hexagonal lanthanum sesquioxide, oxygen self-interstitial (O_i), charge -1, spin 1/2, about C2h symmetry, nucleus: La with 7 O at 2.35 to 2.72 Å, 4.82 Å from the atom with the most spin, mean of 2 alike / DFT-HSE06 (remark: this charge is never the stable one; the isotropic part lacks core polarization) / ¹³⁹La isotropic hyperfine coupling constant: 37.8 MHz / lanthanum-139 axial hyperfine parameter b (with A∥ = a + 2b): 6.83 MHz